{"compound": "BaV(PO₄)₂", "space_group": "P1̄", "method": "HSE", "largest absolute integrated magnetization in any V atomic sphere [Bohr magnetons]": 0.79}
{"compound": "MgCoP2O7", "space_group": "P-1", "method": "HSE", "largest absolute integrated magnetization in any Co atomic sphere [Bohr magnetons]": 2.60}
{"compound": "Zn3Ni4Sb2O12", "space_group": "C2/c", "method": "HSE", "largest absolute integrated magnetization in any Ni atomic sphere [Bohr magnetons]": 1.70, "largest absolute integrated magnetization in any O atomic sphere [Bohr magnetons]": 0.14}
{"compound": "copper iron gallium oxide Cu₂FeGaO₄", "space_group": "P3̄m1", "method": "HSE", "largest absolute integrated magnetization in any Fe atomic sphere [Bohr magnetons]": 4.04, "largest absolute integrated magnetization in any O atomic sphere [Bohr magnetons]": 0.27}
{"compound": "ordered NbSe₁.₅S₀.₅", "space_group": "P6̄m2", "method": "HSE", "largest absolute integrated magnetization in any Nb atomic sphere [Bohr magnetons]": 0.59}
{"compound": "lanthanum cobalt oxide La₄Co₃O₁₀", "space_group": "P2₁/c", "method": "HSE", "largest absolute integrated magnetization in any Co atomic sphere [Bohr magnetons]": 2.24}
{"compound": "rubidium uranium titanium oxide RbUTiO₅", "space_group": "C2/c", "method": "HSE", "largest absolute integrated magnetization in any U atomic sphere [Bohr magnetons]": 0.88}
{"compound": "cesium silver yttrium chloride CsAgYCl₆", "space_group": "C2", "method": "HSE", "largest absolute integrated magnetization in any Ag atomic sphere [Bohr magnetons]": 0.43, "largest absolute integrated magnetization in any Cl atomic sphere [Bohr magnetons]": 0.13}
{"compound": "C14H16CuF6N8O6S2", "space_group": "P-1", "method": "HSE", "largest absolute integrated magnetization in any Cu atomic sphere [Bohr magnetons]": 0.74}
{"compound": "V₃O₅F", "space_group": "Pm", "method": "HSE", "largest absolute integrated magnetization in any V atomic sphere [Bohr magnetons]": 1.49}
{"compound": "rubidium silver fluoride Rb₂AgF₄", "space_group": "I4/mmm", "method": "HSE", "largest absolute integrated magnetization in any Ag atomic sphere [Bohr magnetons]": 0.63, "largest absolute integrated magnetization in any F atomic sphere [Bohr magnetons]": 0.12}
{"compound": "lithium ytterbium sulfide LiYbS₂", "space_group": "R3̄m", "method": "HSE", "largest absolute integrated magnetization in any Yb atomic sphere [Bohr magnetons]": 0.97}
{"compound": "thallium manganese fluoride Tl₂Mn₃F₈", "space_group": "C2/m", "method": "HSE", "largest absolute integrated magnetization in any Mn atomic sphere [Bohr magnetons]": 4.26}
{"compound": "silver manganese bromide Ag₃MnBr₈", "space_group": "C2/m", "method": "HSE", "largest absolute integrated magnetization in any Mn atomic sphere [Bohr magnetons]": 4.53, "largest absolute integrated magnetization in any Ag atomic sphere [Bohr magnetons]": 0.31, "largest absolute integrated magnetization in any Br atomic sphere [Bohr magnetons]": 0.26}
{"compound": "Cu₃Ga₂(SeO₃)₆", "space_group": "P2₁/c", "method": "HSE", "largest absolute integrated magnetization in any Cu atomic sphere [Bohr magnetons]": 0.77, "largest absolute integrated magnetization in any O atomic sphere [Bohr magnetons]": 0.11}
{"compound": "strontium osmium nitride Sr₃OsN₃", "space_group": "Cmcm", "method": "HSE", "largest absolute integrated magnetization in any Os atomic sphere [Bohr magnetons]": 0.32, "largest absolute integrated magnetization in any N atomic sphere [Bohr magnetons]": 0.12}
{"compound": "thallium barium vanadium fluoride TlBaVF₆", "space_group": "P3m1", "method": "HSE", "largest absolute integrated magnetization in any V atomic sphere [Bohr magnetons]": 1.54}
{"compound": "cesium thallium copper chloride Cs₂TlCu₂Cl₇", "space_group": "I4/mmm", "method": "HSE", "largest absolute integrated magnetization in any Cu atomic sphere [Bohr magnetons]": 0.69}
{"compound": "cesium manganese zirconium oxide Cs₂MnZr₃O₈", "space_group": "R3m", "method": "HSE", "largest absolute integrated magnetization in any Mn atomic sphere [Bohr magnetons]": 4.20}
{"compound": "cadmium manganese tin chloride CdMn₂SnCl₈", "space_group": "P2/m", "method": "HSE", "largest absolute integrated magnetization in any Mn atomic sphere [Bohr magnetons]": 4.51}
{"compound": "nickel palladium fluoride NiPdF₅", "space_group": "P1̄", "method": "HSE", "largest absolute integrated magnetization in any Ni atomic sphere [Bohr magnetons]": 1.74, "largest absolute integrated magnetization in any Pd atomic sphere [Bohr magnetons]": 0.59}
{"compound": "cesium lanthanum cobalt iodide Cs₂La₁₀Co₂I₁₇", "space_group": "C2/m", "method": "HSE", "largest absolute integrated magnetization in any Co atomic sphere [Bohr magnetons]": 1.14}
{"compound": "Au(AsF₆)F", "space_group": "P2₁/c", "method": "HSE", "largest absolute integrated magnetization in any Au atomic sphere [Bohr magnetons]": 0.57}
{"compound": "potassium copper uranium bromide KCu₂UBr₈", "space_group": "P1̄", "method": "HSE", "largest absolute integrated magnetization in any U atomic sphere [Bohr magnetons]": 1.93, "largest absolute integrated magnetization in any Cu atomic sphere [Bohr magnetons]": 0.27, "largest absolute integrated magnetization in any Br atomic sphere [Bohr magnetons]": 0.11}
{"compound": "Tl₂NpO₂F₄", "space_group": "C2/m", "method": "HSE", "largest absolute integrated magnetization in any Np atomic sphere [Bohr magnetons]": 0.82}
{"compound": "Sr4Rh3O10", "space_group": "I4/mmm", "method": "HSE", "largest absolute integrated magnetization in any Rh atomic sphere [Bohr magnetons]": 0.68, "largest absolute integrated magnetization in any O atomic sphere [Bohr magnetons]": 0.18}
{"compound": "AgNiF2", "space_group": "R-3m", "method": "HSE", "largest absolute integrated magnetization in any Ni atomic sphere [Bohr magnetons]": 1.74, "largest absolute integrated magnetization in any F atomic sphere [Bohr magnetons]": 0.10}
{"compound": "barium cobalt vanadium oxide BaCoV₂O₈", "space_group": "P3̄", "method": "HSE", "largest absolute integrated magnetization in any Co atomic sphere [Bohr magnetons]": 0.96}
{"compound": "cobalt rhodium sulfide Co₂RhS₄", "space_group": "C2/m", "method": "HSE", "largest absolute integrated magnetization in any Co atomic sphere [Bohr magnetons]": 0.48, "largest absolute integrated magnetization in any Rh atomic sphere [Bohr magnetons]": 0.10}
{"compound": "lithium titanium vanadium oxide Li₂TiV₃O₈", "space_group": "R3̄m", "method": "HSE", "largest absolute integrated magnetization in any V atomic sphere [Bohr magnetons]": 1.44}
{"compound": "potassium actinium iridium oxide K₂AcIrO₆", "space_group": "C2/m", "method": "HSE", "largest absolute integrated magnetization in any Ir atomic sphere [Bohr magnetons]": 0.79, "largest absolute integrated magnetization in any O atomic sphere [Bohr magnetons]": 0.21}
{"compound": "rubidium iron neptunium oxide Rb₂FeNpO₆", "space_group": "Fm3̄m", "method": "HSE", "largest absolute integrated magnetization in any Fe atomic sphere [Bohr magnetons]": 4.07}